Calculated properties

| crystal | space group | system | method | remark | result |
|---|---|---|---|---|---|
| NbF5 | C2/m | - | optB88-vdW//rev-vdW-DF2 | not checked against measurements; has imaginary modes | harmonic free energy of formation at 200 °C (from solid Nb and F2 gas at 1 bar) -2.933 eV/atom; harmonic free energy of formation at 300 °C (from solid Nb and F2 gas at 1 bar) -2.870 eV/atom; harmonic free energy of formation at 400 °C (from solid Nb and F2 gas at 1 bar) -2.809 eV/atom |
| Rh_4 on clean TiN(100) | - | lowest in energy among the flat-lying isomers | r2SCAN+rVV10 | - | shortest Rh-Rh distance within the cluster 2.62 Å; shortest distance to a surface N atom 1.92 Å; net Bader charge on the cluster -1.40 e; net Hirshfeld spin moment on the cluster 0.4 μB; adhesion energy against the free cluster frozen in this shape (positive if bound) 12.26 eV |
| a-Si$_3$N$_4$ with an areal density of 4.3 per nm² for NH$_2$ and 4.3 per nm² for NH | - | reaction ZrCl4 → ZrCl3* + Cl*, 1.16 nm² periodic slab model | ωB97M-V//r2SCAN+rVV10 | r2SCAN+rVV10 missed its lab check on barriers; its edge-sharing tetrahedra may be unusually reactive; one patch of a glass that a learned potential made; the slab has a lower form | activation barrier (from the adsorbed state) 1.39 eV; transition-state energy (relative to the separated reactants) -0.89 eV |
| InGaZnO$_4$ (amorphous) | - | In atom (bonded to 5 O; 3.47 Å from the defect) at an O vacancy (charge 0; the missing O was bonded to 2 Ga and 1 Zn; nearest metals Ga at 1.1 Å, Zn at 2.1 Å, Ga at 2.8 Å, Ga at 3.0 Å and Ga at 3.2 Å) | HSE06 on r2SCAN geometries | such values missed their lab check, which had only other elements; a learned potential made the glass | quadrupole coupling C_Q of ¹¹⁵In -151 MHz |
| gas-phase reaction TeF2 → TeF + F | - | - | PBE0-D3(BJ) | - | Te-F distance to the leaving ligand in the reactant 1.888 Å; total Wiberg-Mayer bond order to the leaving ligand 0.70; relaxed force constant of the bond that breaks 406 N/m; Bader charge on the leaving ligand in the reactant -0.67 e; electronic dissociation energy to unrelaxed fragments 377 kJ/mol |
| a free-standing (111) film of 8 cation layers cut from polar orthorhombic (Pca21) ZrO2 | - | polar axis c, with 4 H2O taken up on each face and 1 × (H⁺ taken off on the positive face and H⁺ added on the negative face) per 46 Å² cell | one-shot HSE06 on r2SCAN+rVV10 orbitals and geometries | not checked against measurements; some molecules are loosely bound and turn easily; sensitive to the arrangement of H; the k-mesh can miss a band edge | ionisation energy (polarization's positive face) 7.06 eV; ionisation energy (polarization's negative face) 6.10 eV; electron affinity (polarization's positive face) 1.47 eV; electron affinity (polarization's negative face) 0.51 eV; calculated band gap (counting any surface states) 5.58 eV |
| free-standing (001) slab of polar orthorhombic (Pca21) HfO$_2$ with 6 cation layers | - | bulk P ∥ c, 1 HCl/face taken up in a 26 Å² cell, P+ and P− faces as cut | one-shot HSE06 on r2SCAN+rVV10 orbitals and geometries | not checked against measurements; the film left that phase as it relaxed, and what it became depends on the search; sensitive to the arrangement of H; the k-mesh can miss a band edge | ionisation energy (polarization's positive face) 8.63 eV; ionisation energy (polarization's negative face) 8.06 eV; electron affinity (polarization's positive face) 3.26 eV; electron affinity (polarization's negative face) 2.68 eV; calculated band gap (counting any surface states) 5.38 eV |
| abstraction reaction ZrCl$_4$ + SiCl$_3$ → ZrCl$_3$ + SiCl$_4$ in the gas phase | - | - | PBE0-D3(BJ)//ωB97X-D3(BJ) | the same calculation in ωB97M-V missed its lab check on activation energies; the saddle lies below the separated products | activation enthalpy at 298 K (from separated reactants, doublet path) 12.8 kJ/mol |
| second transition state in the aqueous cleavage of the Si-Si bond of Si(OSiH3)2(SiH3)-SiH3 (a cluster model of silicon under its native oxide) by OH⁻ | - | 3 further explicit waters, etchant at 1 mol/L, associative path; at this point: Si-Si breaks | B3LYP-D4/C-PCM | - | Si-Si distance (bond to the leaving group) 3.008 Å; magnitude of the imaginary frequency 73 cm-1 |
| gas-phase reaction Al(EtCp)3 → Al(EtCp)2 + EtCp | - | - | r2SCAN-D4//PBE0-D3(BJ) | not checked against measurements | bond dissociation enthalpy at 298 K 254.5 kJ/mol |
| (101) face of alpha-cristobalite SiO$_2$ with 2.4 O-bound trimethylsilyl groups and 2.4 OH groups per square nanometre | - | N atom (in C4H12N2Sn, which has no bond to the surface; bonded to 2 C and Sn; one of 2 alike) of reacted Sn(NMe2)4 (split into C4H12N2Sn (with no bond to the surface), C2H6N (on Si) and C3H9N (with CH3 from the slab, with no bond to the surface)), areal coverage of 0.61 per square nanometer | PBEsol ΔSCF on r2SCAN+rVV10 geometries | its lab check passed, but had no case like this; one of several forms of this termination; other products may be lower | core-level N 1s binding energy (from the vacuum level of the adsorbate-free surface, calibrated to one measured line) 402.02 eV |
| cubic diamond (C) | - | interstitial Si, neutral charge state, spin magnetic moment 2 μ$_B$ | r2SCAN + T-matrix and Boltzmann transport | this method missed its lab check; leaves out scattering by the defect's spin or reorientation | lattice thermal conductivity at 300 K (1e17 defects/cm³) 2320 W/(m K); lattice thermal conductivity at 300 K (1e18 defects/cm³) 2130 W/(m K); lattice thermal conductivity at 300 K (1e19 defects/cm³) 1380 W/(m K); lattice thermal conductivity at 300 K (1e20 defects/cm³) 532 W/(m K) |